First-principles data

1. Ru (P63/mmc), randomly placed P atoms on Ru sites, 6.2 per 100 lattice sites: LDA on PBEsol geometries DOS at EF 0.80 states/(eV atom)
2. amorphous Al2Y (a-Al2Y), generated by melt quenching: GGA-PBEsol (remark: a learned potential made the glass) density of states at the Fermi energy N(EF) 0.59 states/(eV atom), energy above the Fd-3m crystal 0.242 eV/atom
3. Pt (Fm-3m), free-standing 0.63 nm diameter [100] nanowire, 8-atom repeat unit: r2SCAN on rescaled PBEsol geometries DOS at EF 2.03 states/(eV atom)
4. RhSi (P213), free-standing 0.45 nm diameter [111] nanowire, wire stoichiometry Rh5Si5, 10 atoms in the 1D unit cell: PBEsol + non-self-consistent spin-orbit coupling on rescaled r2SCAN geometries (remark: partly reconstructed from the ideal cut) DOS at EF 0.545 states/(eV atom)